{"formula": "2H-aluminium nitride", "case": "v_{Al}–Si_{Al}, charge +1, spin 3/2, about C1 symmetry, nucleus: Al with 4 N at 1.87 to 1.89 Å, 1.87 Å from the atom with the most spin", "xc": "DD-PBE0 on HSE06 geometries", "remark": "the ground state is unsure; the sign means little, as η is near 1", "e²qQ/h of ²⁷Al [MHz]": -2.76}